We ran r²SCAN on 2H-carborundum and found that its mean phonon frequency (Si) is 469 cm-1 and its mean phonon frequency (C) is 735 cm-1.
When tetragonal Sr₃Ge₂O₇ (space group I4/mmm, No. 139) is calculated with r²SCAN, the strongest infrared line is 272 cm-1, the strongest infrared line's intensity is 4127 km/mol, the total infrared intensity is 9625 km/mol and the highest polar longitudinal frequency is 715 cm-1.